Computed values

Q: What does B3LYP-D4/C-PCM give for the second intermediate in the aqueous cleavage of the Si-N bond of Si(NHSiH3)2F-NHSiH3 (a cluster model of silicon nitride) by water (helped by ethylenediamine) (3 further explicit waters, etchant at 1 mol/L, associative path; at this point: adduct)?
A: The Si–N distance to the leaving group is 1.750 Å, the length of the new Si-O bond is 1.776 Å and the new bond–leaving group bond angle is 94 deg.

Task: estimate the optB88-vdW//rev-vdW-DF2 result for CCHCHO adsorbed on the Co(0001) surface (remark: the same calculation in rev-vdW-DF2 missed its lab check).
Answer: formation energy relative to CH4(g), H2O(g) and H2(g) 3.48 eV

Task: estimate the r²SCAN+rVV10 result for the etch step (*Ge)3GeCl + Cl2(g) → (*Ge)2GeCl2 + *GeCl (Cl2 breaking the Ge-Ge back bond) on Ge(111) terminated with one Cl per outermost Ge atom (1.25 nm² cell) (remark: not checked against measurements; a ligand bridges two atoms, which the equation doesn't show; other bonds change too).
Answer: reaction energy referenced to the separated reactants 0.89 eV

Task: estimate the DFT-PBEsol result for LaScO3 (perovskite) ((001) film at +3% biaxial strain, space group P21/m, pseudocubic axes a ≤ b, single domain at 0 K and fixed strain) (remark: not checked against measurements).
Answer: cross-plane relative permittivity εr from the D–E chord between ±1 MV/cm 29.2, change in out-of-plane polarization from 0 to 1 MV/cm 2.50 μC/cm2 and electrostatic energy density stored at 1 MV/cm along the film normal 1.25 J/cm³

Q: What does HSE06 on r²SCAN+rVV10 geometries give for Hf-site Gd at the (011) head-to-tail 90° domain boundary in ferroelectric Pca21 HfO2 (a twin that exchanges b and c, by the operation (a,c,b), charge -1, defect at (0, 0, 0) of the non-polar parent's cell, one defect per 74 Å² of wall) (remark: not checked against measurements; the periodic cell distorts the wall's potential step; uncorrected for its images' field, which can attract the wall)?
A: The abs(ΔE) between the two domains is 0.000 eV.

Task: estimate the r²SCAN+rVV10 result for the reaction O-H* + MoOCl4 → O-MoOCl3* + HCl at a full inhibitor layer of bis(dimethylamino)dimethylsilane (bound by SiMe2(NMe2)2 + H* → SiC4H12N* + C2H7N; 2.1 per nm²), less one molecule per cell, on amorphous SiO2 with 4.1×10¹⁴ OH/cm² (1.45 nm² cell) (remark: not checked against measurements; one patch of a glass that a learned potential made; the reference layer relaxed to a lower form; the slab has a lower form).
Answer: energy of the transition state with respect to the separated reactants 0.14 eV, TS energy on the inhibited surface relative to that on the uninhibited surface, each at its best site 0.58 eV, ΔE, separated reactants → adsorbed products -0.39 eV and reaction energy from the separated reactants to the separated products 0.02 eV

Q: What does r²SCAN+rVV10 give for single lead adatom on suspended monolayer WSe2 (1H polytype) without defects (where it lands) (remark: this method missed its lab check)?
A: The out-of-plane distance from the centre plane of the sheet is 4.43 Å.

Task: estimate the r²SCAN (VASP) result for Os on Al's site at the intrinsic stacking fault on (111) in Al (Fm-3m) (remark: this method missed its lab check; the reference site may not be converged; no larger than its uncertainty).
Answer: change in fault energy per 1% of sites, estimated for a dilute random solid solution 6.6 mJ/m²

Task: estimate the rev-vdW-DF2//r²SCAN+rVV10 result for the reaction O-H* + Mo(MeCp)(CO)2(NO) → O-Mo(CO)2(NO)* + MeCpH (Mo(MeCp)(CO)2(NO) = dicarbonyl(methylcyclopentadienyl)(nitrosyl)molybdenum) at a full inhibitor layer of acetic acid (bound by AcOH + OH* → C2H3O2* + H2O; 5.4 per nm²) on amorphous Al2O3 with 7.2 OH per nm² (1.11 nm² cell) (remark: not checked against measurements; one patch of a glass that a learned potential made; the reference layer relaxed to a lower form; the slab has a lower form).
Answer: energy of the transition state with respect to the separated reactants 2.57 eV, activation energy from the adsorbed state 3.10 eV, TS energy on the inhibited surface relative to that on the uninhibited surface, each at its best site 2.27 eV, ΔE, separated reactants → adsorbed products 2.00 eV and reaction energy from the separated reactants to the separated products 2.26 eV

Q: What does r²SCAN+SOC + Boltzmann transport with a constant mean free path give for NbRh (Pmma, no. 51) (r2SCAN structure, axes b < c < a) (remark: the same calculation in r2SCAN missed its lab check)?
A: The ordinary Hall effect (OHE) coefficient in a weak a-axis magnetic field at 295 K (negative for electrons) is 0.096 ×10⁻¹⁰ m³/C, the normal Hall coefficient at 295 K (low field along b, negative for n-type conduction) is 2.08 ×10⁻¹⁰ m³/C, the normal Hall coefficient at 295 K in a weak magnetic field parallel to c (negative for n-type conduction) is 1.02 ×10⁻¹⁰ m³/C and the directionally averaged low-field Hall coefficient R0 at T = 295 K is 1.06 ×10⁻¹⁰ m³/C.

Task: estimate the r²SCAN+rVV10 result for a shorted capacitor of wurtzite ZnO (0001) between Ta-ended TaN(111) electrodes (8 cation planes thick, rock-salt TaN strained to fit the film, single domain, planes counted from the interface that the polarization points away from) (remark: not checked against measurements; an interface reacted).
Answer: local cation–anion polar displacement normal to the interface at cation plane 1 2.38 Å, local cation–anion polar displacement normal to the interface at cation plane 2 0.61 Å, local cation–anion polar displacement normal to the interface at cation plane 3 0.62 Å, local cation–anion polar displacement normal to the interface at cation plane 4 0.62 Å, local cation–anion polar displacement normal to the interface at cation plane 5 0.62 Å and local cation–anion polar displacement normal to the interface at cation plane 6 0.62 Å

Task: estimate the HSE06 on r²SCAN+rVV10 geometries result for wurtzite AlN doped with 8.33% Gd on the cation sites ((0001) film at 0% biaxial strain, one quasi-random Al44Gd4N48 cell, uniform polarization reversal through the layered hexagonal structure) (remark: 4f levels left out).
Answer: theoretical electronic band gap (at the transition state) 3.6 eV

Q: What does r²SCAN on r²SCAN+rVV10 geometries give for one Ne atom in non-crystalline Nb2O5 (at one cell's bottleneck, in a ring of 5 Nb and 5 O atoms, centred 2.13 Å from the nearest atom of the undisturbed glass, closest contact Ne to O 2.33 Å) (remark: not checked against measurements; a learned potential made the glass)?
A: The energy barrier for permeation from the gas phase to the highest saddle point on the most favourable path through the glass is 0.77 eV and the bottleneck energy of the easiest diffusion path through the glass, relative to the most stable site is 0.78 eV.

Task: estimate the ωB97M-V/C-PCM//B3LYP-D4 result for the aqueous Ge(GeH3)(SiH3)(OH)-SiH3 + F⁻ reaction (Ge–Si cleavage, SiGe cluster model) (3 further explicit waters, etchant at 1 mol/L, direct path with no adduct) (remark: this method missed its lab check; the change with temperature is unreliable; rough, as its top isn't a saddle; ωB97M-V's barriers for Ge and SiGe are far above those from measured etch rates).
Answer: log10 of the Eyring rate constant per bond (s⁻¹) at 80 °C and 1 M etchant -9.2

Task: estimate the RPBE//rev-vdW-DF2 result for CHCHCHCHCCH* + O* -> CHCCHCHCCH* + OH* on Mo (111) (remark: not checked against measurements).
Answer: reaction energy E_rxn, non-interacting separate adsorbates -0.41 eV

Task: estimate the HSE06-D3(BJ)//r²SCAN+rVV10 result for the reaction SiCl4 → SiCl3* + Cl* (opening one of the surface's Si-Si bonds) on Si(100)-(2×1):Cl with one Cl per dimer atom (1.18 nm² cell) (remark: r2SCAN+rVV10 missed its lab check on barriers).
Answer: activation energy from the adsorbed state 3.78 eV and energy of the transition state with respect to the separated reactants 3.43 eV

Task: estimate the HSE06 on r²SCAN geometries result for a Ga atom (bonded to 4 O; 3.60 Å from the defect) at an O vacancy holding one H (charge -1; as H on metal; the missing O was bonded to 1 Ga and 3 Zn; nearest metals Zn at 1.8 Å, Zn at 1.9 Å, Zn at 2.0 Å, Ga at 3.0 Å and In at 3.3 Å) in amorphous InGaZnO4 (remark: such values missed their lab check; a learned potential made the glass; it may ionize in a larger cell; metals trap two of the electrons, and in HSE06 such forms are almost never as stable as charge +1).
Answer: ⁷¹Ga NMR quadrupolar coupling parameter C_Q 19.3 MHz

Q: What does B2GP-PLYP-D3(BJ)//ωB97X-D3(BJ) give for electron-impact ion-pair formation from gas-phase AgCl(C2H4) producing AgCl⁻ and C2H4⁺ (remark: not checked against measurements)?
A: The thermodynamic threshold energy at 0 K is 9.95 eV.

Task: estimate the r²SCAN+rVV10 result for wurtzite AlN with Mg on 16.7% of the cation sites and Ti on 16.7% of the cation sites ((0001) film at -3% biaxial strain, one quasi-random Al32Mg8Ti8N48 cell).
Answer: volume per cation 21.22 Å3, lattice constant ratio (c/a) 1.661, ⟨u⟩ 0.3754 and average biaxial film stress σf (compressive negative) -12.2 GPa

Task: estimate the DFT-PBEsol result for (Al, F) co-doped rutile TiO2 with 1 Al replacing Ti and 1 F replacing O in 8 formula units (lowest arrangement found, (101) film clamped to the lattice of IrO2, space group P1, the ideal rutile cell's axes) (remark: the same calculation in r2SCAN+rVV10 missed its lab check; for one orientation of the dopants; r2SCAN+rVV10 missed a lab check of how strain shifts anatase's soft mode; undoped rutile TiO2 comes out much too soft).
Answer: soft-mode wavenumber along a 95 cm^-1, wavenumber of the soft transverse optical phonon polarised along b 110 cm^-1, soft TO mode frequency for E ∥ c 107 cm^-1, fractional soft-mode contribution to ε_ion along a 0.15, soft-mode fraction of the ionic dielectric constant along b 0.10 and ratio of the soft-mode dielectric strength to the ionic permittivity along c 0.64

Task: estimate the transition-state theory on optB88-vdW//r²SCAN+rVV10 result for the reaction Mo(PhEt)2 → C16H19Mo* + H* (by C-H scission; Mo(PhEt)2 = bis(ethylbenzene)molybdenum) on clean ruthenium (0001) surface (1.01 nm² cell, gas at 10 Pa) (remark: r2SCAN+rVV10 missed its lab check on sticking probabilities; a structure isn't fully relaxed; crowded by its periodic images; the adsorbed molecule has a nearly broken bond).
Answer: log10 of the site-normalised net rate (s⁻¹) at 150 °C, parallel reactions not considered 4.2, log10 of the site-normalised net rate (s⁻¹) at 250 °C, parallel reactions not considered 4.1, log10 of the site-normalised net rate (s⁻¹) at 350 °C, parallel reactions not considered 4.1 and log10 of the site-normalised net rate (s⁻¹) at 450 °C, parallel reactions not considered 4.0

Q: What does scalar-relativistic r²SCAN give for a pair of neutral Se and Bi atoms in vacuum (lowest electronic state found)?
A: The energy of the highest occupied orbital at an internuclear distance of 0.8 Å is -2.42 eV, the energy of the highest occupied orbital at an internuclear distance of 0.9 Å is -2.31 eV, the energy of the highest occupied orbital at an internuclear distance of 1 Å is -2.34 eV, the energy of the highest occupied orbital at an internuclear distance of 1.1 Å is -2.46 eV, the energy of the highest occupied orbital at an internuclear distance of 1.2 Å is -2.61 eV and the energy of the highest occupied orbital at an internuclear distance of 1.3 Å is -2.76 eV.

Task: estimate the optB88-vdW//rev-vdW-DF2 result for CH3N(CH2)CH2CH2N(CH3)CH3 adsorbed on the (111) facet of CoSi2 with Si as the terminating layer (remark: the same calculation in rev-vdW-DF2 missed its lab check).
Answer: formation energy relative to CH4(g), NH3(g) and H2(g) 4.71 eV

Q: What does DFT-r2SCAN give for wurtzite ZnO doped with 25% Be on the cation sites ((0001) film at 0% biaxial strain, one quasi-random Zn36Be12O48 cell, single domain) (remark: not checked against measurements)?
A: The piezoelectric modulus e33 is 1.01 C m⁻², the piezoelectric modulus e31 is -0.56 C m⁻², the piezoelectric modulus e15 is -0.41 C m⁻² and the thin-film piezoelectric stress constant e31,f (clamped) is -1.02 C m⁻².

Task: estimate the harmonic transition-state theory on rev-vdW-DF2 result for CH3F_ad → CH3_ad + F_ad on Al-terminated γ-TiAl (110) (remark: this method missed its lab check on barriers; the program warned about an electronic state).
Answer: log10 of the rate constant of the forward reaction in s⁻¹ at 200 °C 8.0, log10 of the rate constant of the forward reaction in s⁻¹ at 300 °C 8.9, log10 of the rate constant of the forward reaction in s⁻¹ at 400 °C 9.5, log10 kb (s⁻¹ per site, unit coverages) at 300 °C -6.5 and log10 of the reactive uptake coefficient per gas-surface collision at T = 300 °C -3.6

Q: What does DFT-HSE06 give for delta-AuSn (P63/mmc, no. 194) (remark: not checked against measurements)?
A: The resistivity–mean free path product for transport along a, constant-λ approximation is 10.4 ×10⁻¹⁶ Ω m², the ρλ along the c axis at constant λ is 12.3 ×10⁻¹⁶ Ω m² and the product of bulk resistivity and electron mean free path, averaged over current directions, with constant mean free path is 11.0 ×10⁻¹⁶ Ω m².

Q: What does HSE06 ΔSCF on r²SCAN geometries give for an O atom (neighbours Zn at 2.04 Å (which has 4 O), Zn at 2.07 Å (4 O), In at 2.15 Å (5 O), In at 2.21 Å (6 O); 2.74 Å from the defect) at an O vacancy (charge 0; the missing O was bonded to 2 In and 2 Zn; nearest metals Zn at 1.6 Å, In at 2.0 Å, Zn at 2.1 Å, In at 2.3 Å and Zn at 3.4 Å) in amorphous In-Zn oxide (In:Zn = 1:1) (remark: not checked against measurements; a learned potential made the glass; it may ionize in a larger cell)?
A: The oxygen 1s core-level binding energy minus its mean value in the film without defects is -0.18 eV.

Q: What does LDA on r²SCAN+rVV10 geometries give for a free-standing (101) film of 3 cation layers cut from tetragonal (P42/nmc) ZrO2 (indexed on a 3.6 × 3.6 × 5.2 Å cell, with 4 × (O replaced by 2 F) on each face per 45 Å² cell) (remark: not checked against measurements)?
A: The ΔE_bulk of the parent phase relative to the m-phase (P21/c) is 54.7 meV per cation.

Q: What does DFT-HSE06 give for a substitutional fluorine impurity (F_O) in an amorphous oxide of Ga and Zn in the atomic ratio 5:1 (at an O site originally bonded to Ga at 1.85 Å, Ga at 1.86 Å, Ga at 1.96 Å, Fermi level at the conduction band minimum, against ½F2 and ½O2) (remark: a learned potential made the glass; not checked against measurements; one site in one model; may include the glass's own relaxation)?
A: The E_f (q = +1) is 0.23 eV and the E_f (q = -1) is 0.56 eV.

Q: What does B2GP-PLYP-D3(BJ)//ωB97X-D3(BJ) give for the gas-phase dissociative ionization e⁻ + LaO → La + O⁺ + 2 e⁻ (remark: not checked against measurements; includes a large, rough spin-orbit shift; spin-contaminated; an atom's spin-orbit lowering may be too small)?
A: The thermodynamic threshold energy at 0 K is 21.49 eV.

Q: What does HSE06-D3(BJ) on r²SCAN+rVV10 geometries give for a single CO molecule on freestanding graphene with a pore formed by removing one six-carbon ring and substituting N for the 6 edge atoms (remark: r2SCAN+rVV10 missed its lab check on the few such cases measured; partly strain, at r2SCAN+rVV10's lattice constant)?
A: The relative energy of the membrane-crossing TS (free gas + sheet = 0) is 0.22 eV and the diffusion barrier through the sheet, starting from the physisorption site is 0.42 eV.

Q: What does PBE0-D3(BJ)/SMD//B3LYP-D4 give for the aqueous reaction H2O + As(OH)2(OAs(OH)2) → As(OH)3 + As(OH)3 (undissociated molecules at 1 mol/L in pure water, no explicit solvent) (remark: checked against only a few measurements)?
A: The Gibbs free energy of reaction at 25 °C is -11.5 kJ mol⁻¹.